compound; theory; remark; conduction band offset of Ba0.5Pb0.5HfO3 with respect to K0.5Ag0.5NbO3 [eV]
K0.5Ag0.5NbO3/Ba0.5Pb0.5HfO3 heterojunction grown on PrScO3(001); a dielectric-dependent hybrid with spin–orbit coupling; this method failed a lab check: barrier for electrons; 1.48